Calculated properties

Ag₃RhCl₂F₆ (C2/m)
functional: r²SCAN
formation energy from the elements: -1.31 eV/atom

Cs₂NdNpO₆ (Fm3̄m)
functional: r²SCAN
formation energy from the elements: -2.76 eV/atom

SrPd₃Zn₉ (C2/m)
functional: r²SCAN
formation energy from the elements: -0.36 eV/atom

La₆AuZn (I4/mmm)
functional: r²SCAN
formation energy from the elements: -0.31 eV/atom

Sr₂PtAu (Amm2)
functional: r²SCAN
formation energy from the elements: -0.87 eV/atom

CoRuGaSi (F4̄3m)
functional: r²SCAN
formation energy from the elements: -0.35 eV/atom

LaNiScS₃ (P2₁/m)
functional: r²SCAN
formation energy from the elements: -1.91 eV/atom

Mn₄GeSe₈ (R3̄m)
functional: r²SCAN
formation energy from the elements: -0.62 eV/atom

Zr5TaRu6 (Immm)
functional: r²SCAN
formation energy from the elements: -0.66 eV/atom

RbV2O4(IO3)3 (Ima2)
functional: r²SCAN
formation energy from the elements: -1.27 eV/atom

SrSn5Br12 (C2/m)
functional: r2SCAN+rVV10
formation energy from the elements: -1.04 eV/atom

Sc₃Pt₄Zn (P4/mmm)
functional: r²SCAN
formation energy from the elements: -1.16 eV/atom

Zr₂Co₂Ga (C2/c)
functional: r²SCAN
formation energy from the elements: -0.39 eV/atom

strontium tellurate (I4₁/a)
functional: r²SCAN
formation energy from the elements: -1.91 eV/atom

Sr₂Pt₄In₃Sb (P4̄m2)
functional: r²SCAN
formation energy from the elements: -0.81 eV/atom

Ba2Ga5Al3 (Ibam)
functional: r²SCAN
formation energy from the elements: -0.44 eV/atom

GdHoO₂Se (P3m1)
functional: r²SCAN
formation energy from the elements: -3.40 eV/atom

Sr2CePtO6 (C2/m)
functional: r²SCAN
formation energy from the elements: -2.61 eV/atom

Sc₄Mo₂In₃C₃ (C2/c)
functional: r²SCAN
formation energy from the elements: -0.59 eV/atom

Gd₂YTe₄ (P2/m)
functional: r2SCAN+rVV10
formation energy from the elements: -1.66 eV/atom

MgHg₂Cl₆ (P1̄)
functional: r2SCAN+rVV10
formation energy from the elements: -1.27 eV/atom

SmCoGe2 (Cmcm)
functional: r²SCAN
formation energy from the elements: -0.64 eV/atom

NaErO2 (R-3m)
functional: r²SCAN
formation energy from the elements: -3.12 eV/atom

LiBaEuO3 (Cmcm)
functional: r²SCAN
formation energy from the elements: -2.74 eV/atom

YRuIn4 (Pmma)
functional: r²SCAN
formation energy from the elements: -0.38 eV/atom

NiCu₂Au₄ (I4/mmm)
functional: r²SCAN
formation energy from the elements: 0.03 eV/atom

Pa₈TiS₁₇ (C2/m)
functional: r²SCAN
formation energy from the elements: -1.91 eV/atom

Sc₄Pt₂In (P6₃/mmc)
functional: r²SCAN
formation energy from the elements: -0.93 eV/atom

Ra(XeF₂)₅(AsF₆)₂ (Fmmm)
functional: r²SCAN
formation energy from the elements: -1.69 eV/atom

TlSrPuCl₆ (P3̄1c)
functional: r2SCAN+rVV10
formation energy from the elements: -2.29 eV/atom

K3NaHf2Se6 (C2/m)
functional: r2SCAN+rVV10
formation energy from the elements: -1.58 eV/atom

K₄As₂Se₅ (P2₁/c)
functional: r2SCAN+rVV10
formation energy from the elements: -0.95 eV/atom